DFT results

## Mg5Zn3Se6Te2 in P1, P1 order with 50% unlike pairs
PET-MAD-S 1.6+D3(BJ) (machine-learned potential) results
energy relative to the P1 order with 58% unlike pairs: 12.93 meV/atom